Calculated properties

Within r2SCAN+DMFT at 600 K with a fixed double counting, paramagnetic, Ti$_7$TaC$_8$ [No. 225] is found to have a paramagnet's gap by DMFT of 0.0 eV, a mass enhancement by DMFT of 1.05, an electronic heat capacity coefficient γ by DMFT, per formula unit of 6.3 mJ/(mol K²), a largest instantaneous local moment along one axis by DMFT of 1.48 μB and a paramagnet's largest lasting local moment along one axis by DMFT of 0.05 μB. NbVMn$_4$ [No. 216] (double counting: fixed, bands: r2scan, kelvin: 600) was studied in r2SCAN+DMFT at 600 K with a fixed double counting, paramagnetic, where its paramagnet's gap by DMFT equals 0.0 eV, its mass enhancement by DMFT equals 1.36, its electronic heat capacity coefficient γ by DMFT, per formula unit equals 28.8 mJ/(mol K²), its paramagnet's largest lasting local moment along one axis by DMFT equals 0.32 μB and its largest instantaneous local moment along one axis by DMFT equals 1.95 μB. Within r2SCAN+DMFT at 600 K with a fixed double counting, paramagnetic, MnCoB [No. 62] (double counting: fixed, bands: r2scan, kelvin: 600) is found to have a paramagnet's gap by DMFT of 0.0 eV and an instantaneous local moment by DMFT of 2.68 μB. Within PBEsol+DMFT at 600 K with a fixed double counting, paramagnetic, TiCo$_7$ [No. 225] (double counting: fixed, bands: pbesol, kelvin: 600) is found to have a paramagnet's gap by DMFT of 0.0 eV, a mass enhancement by DMFT of 1.86, an electronic heat capacity coefficient γ by DMFT, per formula unit of 56.2 mJ/(mol K²), a paramagnet's largest lasting local moment along one axis by DMFT of 0.60 μB and a largest instantaneous local moment along one axis by DMFT of 1.62 μB. MoCrB4 [R-3m] (double counting: fixed, bands: r2scan, kelvin: 600) was studied in r2SCAN+DMFT at 600 K with a fixed double counting, paramagnetic, where its paramagnet's gap by DMFT equals 0.0 eV. Within PBEsol+DMFT at 600 K with a fixed double counting, paramagnetic, Co$_3$Cu$_5$ [No. 166] (double counting: fixed, bands: pbesol, kelvin: 600) is found to have a paramagnet's gap by DMFT of 0.0 eV, a mass enhancement by DMFT of 2.64, an electronic heat capacity coefficient γ by DMFT, per formula unit of 77.9 mJ/(mol K²), a paramagnet's largest lasting local moment along one axis by DMFT of 0.94 μB and a largest instantaneous local moment along one axis by DMFT of 1.63 μB. Within r2SCAN+DMFT at 600 K with a fixed double counting, paramagnetic, BaFe2As2 [I4/mmm] (double counting: fixed, bands: r2scan, kelvin: 600) is found to have a paramagnet's gap by DMFT of 0.0 eV, a paramagnet's largest lasting local moment along one axis by DMFT of 1.28 μB and a largest instantaneous local moment along one axis by DMFT of 2.21 μB. As measured, BaFe2As2 (phase not stated) has a band gap of 0 eV (a metal, no gap). Within PBEsol+DMFT at 600 K with a fixed double counting, paramagnetic, ZrFeSi [P-62m] (double counting: fixed, bands: pbesol, kelvin: 600) is found to have a paramagnet's gap by DMFT of 0.0 eV, a mass enhancement by DMFT of 2.30, an electronic heat capacity coefficient γ by DMFT, per formula unit of 11.9 mJ/(mol K²), a paramagnet's largest lasting local moment along one axis by DMFT of 0.93 μB and a largest instantaneous local moment along one axis by DMFT of 1.95 μB. Within r2SCAN+DMFT at 600 K with J = 0.95 eV and a fixed double counting, paramagnetic, MgFeGe [No. 129] (j: 0.95, double counting: fixed, bands: r2scan, kelvin: 600) is found to have a paramagnet's gap by DMFT of 0.0 eV, a paramagnet's largest lasting local moment along one axis by DMFT of 0.73 μB and a largest instantaneous local moment along one axis by DMFT of 1.90 μB. Within r2SCAN+DMFT at 600 K with a fixed double counting, paramagnetic, Hf$_2$Ti$_3$Fe$_8$Sb$_3$ [No. 221] (double counting: fixed, bands: r2scan, kelvin: 600) is found to have a paramagnet's gap by DMFT of 0.0 eV, a paramagnet's largest lasting local moment along one axis by DMFT of 0.61 μB and a largest instantaneous local moment along one axis by DMFT of 1.73 μB. SrCoPdAs$_2$ [No. 119] (double counting: fixed, bands: r2scan, kelvin: 600) was studied in r2SCAN+DMFT at 600 K with a fixed double counting, paramagnetic, where its paramagnet's gap by DMFT equals 0.0 eV, its paramagnet's largest lasting local moment along one axis by DMFT equals 0.81 μB and its largest instantaneous local moment along one axis by DMFT equals 1.59 μB. Within PBEsol+DMFT at 600 K with a fixed double counting, paramagnetic, LuCoC [No. 131] (double counting: fixed, bands: pbesol, kelvin: 600) is found to have a paramagnet's gap by DMFT of 0.0 eV, a mass enhancement by DMFT of 2.17, an electronic heat capacity coefficient γ by DMFT, per formula unit of 15.1 mJ/(mol K²), a paramagnet's largest lasting local moment along one axis by DMFT of 0.62 μB and a largest instantaneous local moment along one axis by DMFT of 1.54 μB.